Simulation summary

a-InGaZnO$_4$ (cooling rate 270 K/ps), O atom (neighbours Zn at 1.87 Å (which has 3 O), Ga at 1.94 Å (5 O), In at 2.18 Å (6 O), Ga at 2.20 Å (5 O); 2.79 Å from the defect) at an O vacancy (charge +2; the missing O was bonded to 1 Ga and 2 Zn; nearest metals Zn at 2.2 Å, Zn at 2.4 Å, Ga at 2.5 Å, Ga at 2.7 Å and Ga at 2.7 Å)
functional: LAK with a full core hole on r2SCAN geometries
remark: such values missed their lab check; a learned potential made the glass; includes a lasting rearrangement of the glass
chemical shift of the O K absorption edge onset vs. the same atom with the defect absent: -0.30 eV
defect-induced shift of the same atom's O K-edge absorption centroid: -0.23 eV

amorphous Si$_{30}$B$_8$O$_{72}$ (borosilicate glass, 4 B : 15 Si), reaction B-O + H2 → B-H + H-O of one molecule with one B-O bond, product structure for a typical bond of length 1.37 Å, where the B under attack has 3 O neighbors and the departing O has 1 B and 1 Si, at 118° to the bond
functional: r2SCAN+rVV10
remark: the glass is a bond-switching model; the attacked bond doesn't fully break
net atomic charge on the attacked B (Bader): 2.27 e
leaving O Bader charge: -1.51 e
atoms-in-molecules (AIM) net charge of the molecule's attacking hydrogen: -0.64 e
atoms-in-molecules (AIM) net charge of the transferred hydrogen: 0.70 e

La/V co-doped tetragonal HfO$_2$ (P42/nmc) with 6.25% La and 6.25% V on the cation sites, fully relaxed Hf$_{28}$La$_2$V$_2$O$_{64}$ supercell, one special quasi-random structure
functional: GGA-PBEsol
remark: not checked against measurements; the tetragonal cell is distorted, and is tetragonal only on average
shortest pseudocubic lattice parameter: 5.080 Å
b$_{pc}$ (a$_{pc}$ ≤ b$_{pc}$ ≤ c$_{pc}$): 5.110 Å
longest pseudocubic lattice parameter: 5.187 Å

V_O–2F complex near the interface of a-La$_2$O$_3$ on a-HfO$_2$, depth in a-HfO$_2$ = 0.5 Å, relative to interface 1
functional: TASK
remark: one site in one model; a metastable level in HSE06; includes a wider rearrangement of the stack; involves a charge at which the stack's own anions bond to each other; its depth differs with its charge; the same calculation in HSE06 missed its lab check
E$_t$ − E$_v$ (+2/+1), a-La$_2$O$_3$: 1.09 eV

wurtzite AlN (space group P63mc), Zn on Al's site next to a vacancy of N, charge +1, spin 1/2, about Cs symmetry, nucleus: Al with 4 N at 1.87 to 1.92 Å, 2.99 Å from the atom with the most spin, mean of 2 alike
functional: PBEsol on HSE06 geometries
remark: rough, as it's sensitive to the k-mesh; the isotropic part lacks core polarization
isotropic hyperfine parameter a for ²⁷Al: 12.1 MHz
axial part b of the aluminum-27 hyperfine interaction (A∥ = A$_{iso}$ + 2b): 0.66 MHz

ZrF$_4$ in the amorphous phase, reaction Zr* + 4 F* + 3 Hhfac(g) → Zr vacancy + ZrF(hfac)3(g) + 3 HF(g) at a top Zr atom (originally bonded to 6 F), 1.39 nm² slab cell
functional: r2SCAN+rVV10
remark: this method missed its lab check on which materials etch; one site of one small amorphous model
overall energy of reaction per atom etched: 2.46 eV

luzonite Ga$_{0.75}$Al$_{0.25}$As (space group P$\bar{4}$3m), rhenium on the gallium site (ReGa), atomically ordered alloy
functional: r²SCAN
nearest-neighbor Re-As distance (charge state +2): 2.41 Å
off-center displacement of Re (charge state +2): 0.02 Å
nearest-neighbor Re-As distance (charge state +1): 2.42 Å
off-center displacement of Re (charge state +1): 0.01 Å
nearest-neighbor Re-As distance (charge state 0): 2.41 Å
off-center displacement of Re (charge state 0): 0.01 Å

gaseous TeMePh, name: methyl(phenyl)tellurium
functional: ωB97X-D3(BJ)
Te Hirshfeld charge: 0.09 e
net Hirshfeld charge on the Me ligand: -0.01 e
Hirshfeld partial charge on the phenyl group: -0.07 e

amorphous In-Ga-Zn oxide (In:Ga:Zn = 2:1:3), Ga atom (bonded to 4 O at 1.82 to 1.90 Å), defect-free, quenched sample 4
functional: LAK on r2SCAN geometries
remark: such values missed their lab check; a learned potential made the glass; the sign means little, as η is near 1
⁷¹Ga NMR quadrupolar coupling parameter C_Q: 14.0 MHz

germanium segregated at the Ru(0001)∥Si-terminated 3C-SiC(111) coincidence interface, 1 solute per 0.76 nm², 4:3 surface unit cell match, twist angle 30°, SiC strain 1.4% and 1.4%
functional: GGA-PBEsol
remark: the same calculation in r2SCAN missed its lab check; an idealized interface, with no sites tried inside the SiC
Rice-Wang change in work of separation per solute atom, solute on the Ru fracture surface (negative if embrittling): -1.15 eV

CuAu-I ordered InGaAs2 (space group P-4m2), Zn on Ga's site next to a vacancy of As, In and Ga in alternate (001) planes (the real alloy is mostly random), charge 0, atom: As with 1 Zn at 2.39 Å, 1 Ga at 2.45 Å and 2 In at 2.61 Å, 2.4 Å from the defect
functional: PBEsol ΔSCF on r2SCAN geometries
remark: such values missed their lab check; one k-point can split like atoms by about 0.3 eV
As 3d core-level binding energy shift from the defect-free crystal: -0.22 eV

adsorbate-free Ir(111), band of the symmetric Si-C stretch of CH3 bonded to Si (one mode per cell) at the reacting site before the step SiMe3* → SiMe2* + Me* (earlier: SiMe3(NMe2) dissociates at its bond to NMe2), 1.0 nm² per periodic cell
functional: rev-vdW-DF2
mean length of the bonds involved in the stretch: 1.898 Å

P21/c monoclinic phase of ZrO$_2$ with Ca dopants at 6.25% of cation sites and charge-neutralizing O vacancies at 3.12% of sites, epitaxial constraint: polar phase (001), biaxial strain 0%, orientation of lowest energy for this phase, 1 SQS, Zr$_{30}$Ca$_2$O$_{62}$
functional: r2SCAN+rVV10
mean net Bader charge of Ca: 1.56 e
mean net Bader charge of Zr: 2.67 e
mean net Bader charge of O: -1.34 e

amorphous ternary oxide containing indium and zinc in a mole ratio of 2 to 1, In atom (bonded to 6 O; 2.61 Å from the defect) at an O vacancy holding two H (charge +2; as one H on metal and a hydroxyl; the missing O was bonded to 4 In; nearest metals In at 1.9 Å, In at 2.0 Å, In at 2.4 Å, In at 2.6 Å and In at 3.3 Å)
functional: LAK on r2SCAN geometries
remark: such values missed their lab check, which had only other elements; a learned potential made the glass; includes a lasting rearrangement of the glass; the sign means little, as η is near 1
¹¹⁵In NMR quadrupolar coupling parameter C_Q: 183 MHz

rhombohedral LaAlO$_3$, lanthanum vacancy (VLa), M$_{tot}$ = 1 μ_B at q = -2, M$_{tot}$ = 0 μ_B at q = -3
functional: HISS
remark: from an extrapolated curve; such values missed their lab check
relaxation energy in charge state -2, from the equilibrium geometry of charge state -3: 1.38 eV
Huang–Rhys factor in charge state -2, starting from the geometry of charge state -3: 50

monoclinic HfO$_2$ (space group P2$_1$/c), oxygen–hydrogen complex (O$_{i}$–H$_{i}$), net spin moment: 1 μB for charge -2, 0 μB for charge -3, metastable defect configuration for charge -2
functional: HISS
remark: one charge is never the lowest (negative U); the pair isn't bound at some charges; such values missed their lab check
vertical transition energy for radiative electron capture, initial charge state -2: 0.99 eV
vertical optical ionization energy, electron to the conduction band, initial charge state -3: 4.89 eV

amorphous ternary oxide containing indium and gallium in a mole ratio of 3 to 1, In atom (bonded to 5 O; 3.44 Å from the defect) at interstitial H (charge +1; as a hydroxyl; nearest metals In at 2.5 Å, In at 2.7 Å, In at 2.9 Å, In at 3.2 Å and In at 3.3 Å)
functional: r²SCAN
remark: such values missed their lab check, which had only other elements; a learned potential made the glass
¹¹⁵In NMR quadrupolar coupling parameter C_Q: 199 MHz
η$_Q$: 0.70

aqueous-phase acid hydrolysis by H$_3$O⁺ of the Si–O linkage in aluminum silicate modeled as the cluster SiF$_3$-OAl(OH)$_2$(H$_2$O), microsolvated by 3 extra waters, 1 mol/L etchant, associative route
functional: LC-ωPBE-D3(BJ)/SMD//B3LYP-D4
remark: this method missed its lab check; includes the metal's uptake of water; the metal may hold too few waters; forms with a further bridge, which can be much lower, were left out
reactant-complex free energy at 25 °C, referenced to the free reactants: -22.3 kJ/mol
Gibbs free energy difference ΔG at 25 °C of transition state 1 (Si-O formation accompanied by H transfer) with respect to the sum of the isolated reactants: -6.3 kJ/mol
free energy of intermediate 1 (adduct) at 25 °C with respect to the separated reactants: -19.8 kJ/mol
ΔG(TS2, 2 H transfers) vs. separated reactants at 25 °C: 8.3 kJ/mol
ΔG of the second intermediate vs. separated reactants (adduct, 25 °C): -8.3 kJ/mol
Gibbs free energy of TS3 (Si-O bond cleavage and H transfer) relative to the separated reactants at 25 °C: 21.2 kJ/mol

ZnF$_2$(110) plus one ZnF$_2$ unit, ligand transfer F* + Sn(acac)2 → acac* + SnF(acac), which hands acac to the added Zn atom (originally bonded to 5 F), 1.65 nm² slab cell
functional: r2SCAN+rVV10
remark: this method missed its lab check on barriers; a higher saddle may lie on the way; a lower path may exist; the saddle covers only a later part of the step
E$_{TS}$ − E$_{IS}$: 0.93 eV
energy of the transition state relative to the isolated reactants: -1.28 eV

aqueous-phase reaction SiF$_3$(Si(GeH$_3$)(SiH$_3$)$_2$) + H$_2$O$_2$ -> SiF$_3$(OSi(GeH$_3$)(SiH$_3$)$_2$) + H$_2$O, undissociated solutes at 1 mol L⁻¹ in pure water, no explicit solvent molecules
functional: LC-ωPBE-D3(BJ)/SMD//B3LYP-D4
remark: checked against only a few measurements
reaction Gibbs energy Δ$_r$G at 25 °C: -488.2 kJ/mol

c-In$_2$O$_3$, rhodium on the indium site (RhIn), 6-coordinate In site, mean In–O bond length 2.18 Å, spin-only moments 1 μB (charge +1) and 0 μB (charge 0)
functional: DD-r2SCAN
(+/0) charge transition level above the VBM: 1.83 eV
(+/0) charge transition level below the CBM: 1.69 eV

amorphous ternary oxide containing indium and gallium in a mole ratio of 1 to 1, In atom (bonded to 5 O; 3.31 Å from the defect) at interstitial H (charge -1; as H on metal; nearest metals Ga at 1.5 Å, Ga at 1.7 Å, Ga at 2.9 Å, In at 3.0 Å and In at 3.3 Å)
functional: r²SCAN
remark: such values missed their lab check, which had only other elements; a learned potential made the glass; usually not the lowest form at this charge; the sign means little, as η is near 1
¹¹⁵In NMR quadrupolar coupling parameter C_Q: -142 MHz
η$_Q$: 0.97

gas-phase ligand exchange Rh(EtCp)(CO)2 + AlCl3 → RhCl(CO)2 + Al(EtCp)Cl2
functional: PW6B95-D3(BJ)//ωB97X-D3(BJ)
remark: not checked against measurements
enthalpy of reaction at 298 K: 136.2 kJ/mol

hydroxylated α-cristobalite SiO$_2$(101) (single silanols, 4.9 OH/nm²), band of the O-H stretch of hydrogen-bonded OH bonded to Hf and Si (one mode per cell) at the reacting site after the step O-HfI3* + H → O-HfI2* + HI (earlier: HfI4 binds at O-H and loses I as HI), 1.6 nm² per periodic cell
functional: rev-vdW-DF2
remark: the product may have lower forms
mean length of the bonds involved in the stretch: 0.990 Å